DFT results

subsurface fluorine occupying an interstitial position in Ru(10-10), energetically most favourable site up to 2.15 Å into the slab, at 1.4 F atoms per square nanometre by BEEF-vdW on rescaled rev-vdW-DF2 geometries (remark: the same calculation in rev-vdW-DF2 missed its lab check on pure metals; a host atom moved far off its site) => absorption energy (F taken from gaseous HF minus ½ H2, negative if exothermic) 4.26 eV, energy relative to F on the surface 4.89 eV
subsurface interstitial O under the N-terminated ε-TaN(10-11) surface, 1.2 O atoms/nm², lowest-energy site 2.15–4.3 Å below the surface by r2SCAN+rVV10 on rescaled rev-vdW-DF2 geometries (remark: the same calculation in rev-vdW-DF2 missed its lab check on pure metals) => absorption energy (O taken from gaseous H2O minus H2, negative if exothermic) -0.06 eV, energy relative to O on the surface 2.37 eV
B incorporated interstitially just under the mixed Al–Ru termination of RuAl(110), 1.3 B atoms/nm², lowest-energy site 2.15–4.3 Å below the surface by r2SCAN+rVV10 on rescaled rev-vdW-DF2 geometries (remark: the same calculation in rev-vdW-DF2 missed its lab check on pure metals; the slab may have a lower magnetic state) => absorption energy (B taken from gaseous BH3 minus 3/2 H2, negative if exothermic) -0.25 eV, energy relative to B on the surface 1.10 eV
interstitial F in the subsurface region of the Si-terminated h-MoSi<sub>2</sub>(10-11) surface, energetically most favourable site up to 2.15 Å into the slab, at 1.4 F atoms per square nanometre by RPBE on rescaled rev-vdW-DF2 geometries (remark: the same calculation in rev-vdW-DF2 missed its lab check on pure metals) => absorption energy (F taken from gaseous HF minus ½ H2, negative if exothermic) 3.76 eV, energy relative to F on the surface 4.77 eV
subsurface interstitial H under the ferromagnetic Ni(100) surface, 1.8 H atoms/nm², most stable site 2.15 to 4.3 Å deep by rev-vdW-DF2 => absorption energy (H taken from gaseous ½ H2, negative if exothermic) 0.10 eV
boron interstitial in the subsurface region of ScSi(010) (Sc-terminated), c < a < b, 1.7 B nm⁻², lowest-energy position down to 2.15 Å below the surface by r2SCAN+rVV10 on rescaled rev-vdW-DF2 geometries (remark: the same calculation in rev-vdW-DF2 missed its lab check on pure metals; run without spin, though it may be magnetic; metastable, as a structure with a displaced host atom lies over 1 eV lower) => absorption energy (B taken from gaseous BH3 minus 3/2 H2, negative if exothermic) 0.78 eV, energy relative to B on the surface 0.17 eV